BiVO4 (I41/a, No. 88), on the lattice of InVO4 by HSE06 => computed smallest direct gap 2.808 eV
Ga2AlAs3 (P3m1, No. 156) by HSE06 => computed smallest direct gap 1.670 eV
anti-ReO3 Cu3N, +2.4% biaxial strain in the (110) plane by MS2 (remark: doubtful: the gap is so narrow that the bands may be crossed or inverted) => computed smallest direct gap 0.468 eV; vs experiment: Cu3N (Pm-3m): smallest direct gap 1.9 eV (direct Tauc gap, N-rich film sputtered in N2+Ar at 5.0 Pa, surface oxidised, transmission)
InVO4-V, -1.5% biaxial strain in the (100) plane by PBEsol => computed smallest direct gap 1.743 eV
Y2Ga2Al3As7 (R3m, No. 160) by r2SCANh => computed smallest direct gap 1.704 eV
C3IN (P21/m, No. 11), at 3 GPa by HSE06+D3 => computed smallest direct gap 3.877 eV
Ca5SSe4 (Immm) by PBEsol => computed smallest direct gap 2.179 eV
chalcopyrite ZnGeSb2 (I-42d, No. 122) by HSE06 => computed smallest direct gap 0.480 eV
MgZrN2 (R-3m, No. 166), +1% biaxial strain in the (0001) plane by PBEsol => computed smallest direct gap 2.057 eV
Cs2CaMg2S4 (C2/m, No. 12) by DD-RSH-CAM => computed smallest direct gap 4.971 eV
ScGa2AlN4 (Cmmm), +3% biaxial strain in the (010) plane, other dimensions held by evGW0@r2SCAN => computed smallest direct gap 1.139 eV
Cs2CaI4 (I4/mmm, No. 139) by DD-r2SCANH => computed smallest direct gap 6.439 eV
LiZnSO4F (C2/c, No. 15) by PBEsol => computed smallest direct gap 4.619 eV
ordered Sc0.25Ga0.25Al0.5N (P2/m, No. 10), on the lattice of ScInAl2N4 by HSE06 => computed smallest direct gap 2.944 eV
SrCdSSe (R3m) by r²SCAN => computed smallest direct gap 2.364 eV
InGa2AlAs4 (R3m) by r2SCAN+D3(BJ)-ATM => computed smallest direct gap 0.695 eV
MgCd2WO6 (R3), at 7.5 GPa by HSE06 => computed smallest direct gap 4.210 eV
ordered CdS0.25Se0.75 (R3m, No. 160), -2% biaxial strain in the (0001) plane by r2SCAN+D3(BJ) => computed smallest direct gap 1.050 eV
KPtO6I (P312) by rev-vdW-DF2 => computed smallest direct gap 2.189 eV
SrBi2S6 (P-31m, No. 162), +2% uniaxial strain along [1-100], other dimensions held by r²SCAN (remark: doubtful: the gap is so narrow that the bands may be crossed or inverted) => computed smallest direct gap 0.248 eV
GaB4N4P (R3m) by HSE06 => computed smallest direct gap 1.605 eV
KYS2 (R-3m), +1% biaxial strain in the (11-20) plane by GAM => computed smallest direct gap 3.178 eV
ordered InP0.25Sb0.75 (R3m, No. 160), on the lattice of Ga4PSb3 by HSE06 (remark: doubtful) => computed smallest direct gap 0.216 eV
GaAlN2 (P-4m2) by WC => computed smallest direct gap 2.836 eV
palmierite-type Ba3Nb2O8 (R-3m, No. 166), -2% biaxial strain in the (10-10) plane by r2SCAN+rVV10 => computed smallest direct gap 5.425 eV
orthorhombic Cd2SnO4, +2.25% uniaxial strain along [001], other dimensions held by DD-RSH-CAM => computed smallest direct gap 3.006 eV
ordered In0.5Al0.5As0.75Sb0.25 (R3m, No. 160) by HISS => computed smallest direct gap 0.674 eV, hole mass (harmonic mean over directions) 0.193 m_e
ordered Sc0.4In0.2Al0.4N (C2/m, No. 12), -1% biaxial strain in the (001) plane by r2SCAN+D3(BJ)-ATM => computed smallest direct gap 2.472 eV
CdZn2Se3 (P31m, No. 157), on the lattice of CdZn2S3 by HSE06 => computed smallest direct gap 2.502 eV
CsBeAs (C2/m, No. 12) by DD-RSH-CAM+SOC => computed smallest direct gap 2.783 eV
Mg3V2O8 (R-3m, No. 166) by HSE06 => computed smallest direct gap 5.005 eV; vs experiment: Mg3V2O8 (Cmce): optical gap 3.85 eV (fundamental absorption boundary, optical absorption)
Sr3SSe2 (Immm, No. 71) by GW (G₀W₀@r2SCAN) => computed smallest direct gap 4.287 eV